First-principles data

We ran PBEsol on tetragonal Ca2NiGa3Al4 (space group P-4m2, No. 115) and found that its near-Fermi-level density of states (DOS, window half-width ≈ 0.2 eV) is 0.368 states/eV per atom. We ran PBEsol on trigonal TiTaNbN3 (space group P3m1, No. 156) (under 6 GPa pressure) and found that its near-Fermi-level density of states (DOS, window half-width ≈ 0.2 eV) is 0.421 states/eV per atom. We ran PBEsol on orthorhombic HfTiV2N4 (space group Pmm2, No. 25) (-1.6% axial strain in the [001] direction) and found that its near-Fermi-level density of states (DOS, window half-width ≈ 0.2 eV) is 0.605 states/eV per atom, its strain energy is 3.293 meV per atom and its uniaxial stress σ (positive in tension) is -6.826 GPa. When ZnP2 (space group R3m) (+0.5% biaxial strain in the (11-20) plane) is calculated with r2SCAN, the near-Fermi-level density of states (DOS, window half-width ≈ 0.2 eV) is 0.307 states/eV per atom, the Fermi-surface average of v_F is 9.706 10⁵ m/s, the strain energy is 0.357 meV per atom and the mean in-plane stress σ_∥ (positive = tensile) is 0.780 GPa. When orthorhombic NdNiAl2 (space group Cmcm, No. 63) (+2% [001] uniaxial strain, lateral dimensions fixed) is calculated with r2SCAN (remark: doubtful: the run may have ended in a false, metastable or unconverged electronic or spin state), the near-Fermi-level density of states (DOS, window half-width ≈ 0.2 eV) is 1.371 states/eV per atom, the spin polarization near the Fermi level is 68.61 % and the maximum local spin moment is 3.131 μB. When trigonal Sb2AlNAs2 (space group P-3m1, No. 164) is calculated with PBEsol, the near-Fermi-level density of states (DOS, window half-width ≈ 0.2 eV) is 0.259 states/eV per atom, the VRH shear modulus G is 35.11 GPa, the VRH-averaged elastic modulus E is 94.23 GPa, the C11 is 146.8 GPa, the C12 is 87.10 GPa and the C13 is 69.96 GPa. When Ca2MgNi4Al3 (space group P-4m2) (+1.6% uniaxial strain along [001]) is calculated with SCAN (remark: doubtful), the near-Fermi-level density of states (DOS, window half-width ≈ 0.2 eV) is 0.581 states/eV per atom. We ran PBEsol on rhombohedral Ti3MoCu3 (space group R3m, No. 160) (under 4.5 GPa pressure) and found that its near-Fermi-level density of states (DOS, window half-width ≈ 0.2 eV) is 0.977 states/eV per atom. When hexagonal SrCoSb (space group P6_3/mmc, No. 194) is calculated with LDA (remark: doubtful), the near-Fermi-level density of states (DOS, window half-width ≈ 0.2 eV) is 1.106 states/eV per atom. When W (space group Pm-3n) (-1% uniaxial strain along [110]) is calculated with r2SCAN (remark: doubtful), the near-Fermi-level density of states (DOS, window half-width ≈ 0.2 eV) is 0.325 states/eV per atom. We ran v2-sregTM on tetragonal Ir3Ag2Cu2 (space group I4mm, No. 107) and found that its near-Fermi-level density of states (DOS, window half-width ≈ 0.2 eV) is 0.702 states/eV per atom. We ran vdW-DF-cx on tetragonal Fe5CoSi2 (space group P-4m2, No. 115) and found that its near-Fermi-level density of states (DOS, window half-width ≈ 0.2 eV) is 0.550 states/eV per atom, its spin polarization near the Fermi level is 16.03 % and its maximum local spin moment is 2.489 μB.